compound, system, functional, remark, barrier height ΔE‡ above the adsorbed pre-reaction complex [eV], barrier height relative to the separated reactants [eV], reverse activation energy relative to the adsorbed products [eV], "overall activation energy (maximum energy rise from any state to any later state, desorption included) [eV]"
OCH3-terminated α-cristobalite SiO2(101) at 4.9 OCH3 nm⁻², "etch step (*O)3Si(OCH3) + HF(g) + H2O(g) → (*O)3SiF + CH3OH(g) + H2O(g) (HF replacing OCH3, with H2O as the proton's relay), 1.63 nm² cell", HSE06-D3(BJ)//r2SCAN+rVV10 with a ωB97M-V cluster correction, r2SCAN+rVV10 missed its lab check on barriers, 1.00, -0.05, 0.24, 1.00